With r²SCAN+rVV10, we obtain for P21/c Hf0.5Zr0.5O2 with 6.25% of the cations replaced by La, charge-balanced by O vacancies at 1.56% site concentration (lattice-matched to the polar phase's (001) plane under +2% biaxial strain, own minimum-energy orientation, cation disorder from a single Hf15Zr15La2O63 SQS) an effective coordination number of oxygen of 3.3 and a mean bond length at O sites of 2.139 angstrom. Calculations on Hf0.5Zr0.5O2 (Pca2₁) doped with Ti at 6.25% of the cation sublattice ((111) film, εxx = εyy = 0%, single SQS cell (Hf15Zr15Ti2O64)) with r²SCAN+rVV10 yield an effective coordination number of oxygen of 3.4 and a mean bond length at O sites of 2.126 angstrom. Calculations on P42/nmc tetragonal Hf0.5Zr0.5O2, Sr on 6.25% of cation sites, compensating O vacancies on 3.12% of O sites (zero pressure, one Hf15Zr15Sr2O62 SQS) with r²SCAN+rVV10 (remark: the tetragonal cell is distorted, and is tetragonal only on average) yield an effective coordination number of oxygen of 3.4 and a mean bond length at O sites of 2.149 angstrom. With r²SCAN+rVV10, we obtain for orthorhombic HfO2 (Pbcn, nonpolar) with cation substitution levels of 6.25% Y and 3.12% Ce and a compensating O-site vacancy fraction of 1.56% (zero pressure, one Hf29Y2CeO63 SQS) an effective coordination number of oxygen of 2.9 and a mean bond length at O sites of 2.087 angstrom. With r²SCAN+rVV10, we obtain for tetragonal (P42/nmc) Hf0.5Zr0.5O2 with Gd on 6.25% of the cation sites and compensating vacancies on 1.56% of the O sites (clamped to the polar phase's (001) plane at -1% biaxial strain, in its own lowest orientation, one quasi-random Hf15Zr15Gd2O63 cell) (remark: the tetragonal cell is distorted, and is tetragonal only on average) an effective coordination number of oxygen of 3.3 and a mean bond length at O sites of 2.148 angstrom. Calculations on P21/c Hf0.5Zr0.5O2 with 9.38% of the cations replaced by Ni, charge-balanced by O vacancies at 4.69% site concentration (zero pressure, one Zr15Hf14Ni3O61 SQS) with r²SCAN+rVV10 yield an effective coordination number of oxygen of 3.4 and a mean bond length at O sites of 2.117 angstrom. With r²SCAN+rVV10, we obtain for antipolar orthorhombic (Pbca) Hf0.5Zr0.5O2 with Co on 9.38% of the cation sites and compensating vacancies on 4.69% of the O sites (stress-free, one quasi-random Zr15Hf14Co3O61 cell) an effective coordination number of oxygen of 3.4 and a mean bond length at O sites of 2.129 angstrom. Calculations on polar Pca2₁ HfO2 with cation-site fractions of 6.25% La and 6.25% Ta (zero pressure, one Hf28La2Ta2O64 SQS) with r²SCAN+rVV10 yield an effective coordination number of oxygen of 3.3 and a mean bond length at O sites of 2.131 angstrom. With r²SCAN+rVV10, we obtain for P42/nmc tetragonal ZrO2 containing 6.25% scandium and 6.25% vanadium on the metal sites (zero pressure, one Zr28Sc2V2O64 SQS) an effective coordination number of oxygen of 3.0 and a mean bond length at O sites of 2.093 angstrom. Calculations on P21/c Hf0.5Zr0.5O2 with 6.25% of the cations replaced by Ga, charge-balanced by O vacancies at 1.56% site concentration (lattice-matched to the polar phase's (111) plane under +3% biaxial strain, own minimum-energy orientation, cation disorder from a single Hf15Zr15Ga2O63 SQS) with r²SCAN+rVV10 yield an effective coordination number of oxygen of 3.3 and a mean bond length at O sites of 2.120 angstrom. Calculations on polar Pca2₁ ZrO2 with cation-site fractions of 3.12% Mg and 6.25% Ta (zero pressure, one Zr29Ta2MgO64 SQS) with r²SCAN+rVV10 yield an effective coordination number of oxygen of 3.4 and a mean bond length at O sites of 2.135 angstrom. With r²SCAN+rVV10, we obtain for P21/c Hf0.5Zr0.5O2 with 9.38% of the cations replaced by Be, charge-balanced by O vacancies at 4.69% site concentration (zero pressure, one Zr15Hf14Be3O61 SQS) an effective coordination number of oxygen of 3.0 and a mean bond length at O sites of 2.044 angstrom. Calculations on P21/c ZrO2 co-doped with 3.12% Gd and 3.12% Ga on the cation sublattice, charge-compensated by vacancies on 1.56% of O sites (zero pressure, one Zr30GdGaO63 SQS) with r²SCAN+rVV10 yield an effective coordination number of oxygen of 3.4 and a mean bond length at O sites of 2.137 angstrom. With r²SCAN+rVV10, we obtain for P42/nmc tetragonal Hf0.5Zr0.5O2, Mg on 6.25% of cation sites, compensating O vacancies on 3.12% of O sites (lattice-matched to the polar phase's (111) plane under 0% biaxial strain, own minimum-energy orientation, cation disorder from a single Hf15Zr15Mg2O62 SQS) (remark: the tetragonal cell is distorted, and is tetragonal only on average) an effective coordination number of oxygen of 3.5 and a mean bond length at O sites of 2.140 angstrom. With r²SCAN+rVV10, we obtain for tetragonal (P42/nmc) Hf0.5Zr0.5O2 with P on 12.5% of the cation sites and compensating vacancies on 3.12% of the cation sites (stress-free, one quasi-random Zr14Hf13P4O64 cell) (remark: the tetragonal cell is distorted, and is tetragonal only on average) an effective coordination number of oxygen of 2.6 and a mean bond length at O sites of 1.969 angstrom. Calculations on non-polar orthorhombic (Pbcn) HfO2 with Lu on 12.5% of the cation sites and Nb on 12.5% of the cation sites (stress-free, one quasi-random Hf24Lu4Nb4O64 cell) with r²SCAN+rVV10 yield an effective coordination number of oxygen of 2.8 and a mean bond length at O sites of 2.072 angstrom. Calculations on ZrO2:Gd,Nb (6.25 and 6.25 cat%, respectively) in the monoclinic P21/c phase (zero pressure, one Zr28Gd2Nb2O64 SQS) with r²SCAN+rVV10 yield an effective coordination number of oxygen of 3.4 and a mean bond length at O sites of 2.141 angstrom. Calculations on P42/nmc tetragonal ZrO2 containing 3.12% yttrium and 3.12% tantalum on the metal sites (zero pressure, one Zr30YTaO64 SQS) with r²SCAN+rVV10 yield an effective coordination number of oxygen of 3.3 and a mean bond length at O sites of 2.151 angstrom. With r²SCAN+rVV10, we obtain for t-ZrO2 (space group P42/nmc) co-doped with 6.25% Gd and 6.25% Sc on cation sites plus 3.12% compensating V_O per O site (zero pressure, one Zr28Gd2Sc2O62 SQS) an effective coordination number of oxygen of 3.5 and a mean bond length at O sites of 2.168 angstrom. Calculations on antipolar orthorhombic (Pbca) ZrO2 with Gd on 12.5% of the cation sites, Si on 6.25% of the cation sites and compensating vacancies on 3.12% of the O sites (stress-free, one quasi-random Zr26Gd4Si2O62 cell) with r²SCAN+rVV10 yield an effective coordination number of oxygen of 3.0 and a mean bond length at O sites of 2.091 angstrom. Calculations on yttrium-doped Hf0.5Zr0.5O2 in the polar Pca2_1 phase, Y on 6.25% of cation sites with compensating V_O on 1.56% of O sites (lattice-matched to the polar phase's (111) plane under +3% biaxial strain, own minimum-energy orientation, cation disorder from a single Hf15Zr15Y2O63 SQS) with r²SCAN+rVV10 yield an effective coordination number of oxygen of 3.3 and a mean bond length at O sites of 2.151 angstrom. Calculations on P21/c Hf0.5Zr0.5O2 with 6.25% of the cations replaced by Sc, charge-balanced by O vacancies at 1.56% site concentration (lattice-matched to the polar phase's (111) plane under +3% biaxial strain, own minimum-energy orientation, cation disorder from a single Hf15Zr15Sc2O63 SQS) with r²SCAN+rVV10 yield an effective coordination number of oxygen of 3.4 and a mean bond length at O sites of 2.131 angstrom. Calculations on tetragonal P42/nmc Hf0.5Zr0.5O2 with Ge substituting 6.25% of the cations (zero pressure, one Hf15Zr15Ge2O64 SQS) with r²SCAN+rVV10 yield an effective coordination number of oxygen of 3.0 and a mean bond length at O sites of 2.097 angstrom. With r²SCAN+rVV10, we obtain for silicon-doped Hf0.5Zr0.5O2, antipolar orthorhombic phase (Pbca), dopant concentration 6.25% of cation sites (lattice-matched to the polar phase's (001) plane under +2% biaxial strain, own minimum-energy orientation, cation disorder from a single Hf15Zr15Si2O64 SQS) an effective coordination number of oxygen of 3.1 and a mean bond length at O sites of 2.089 angstrom.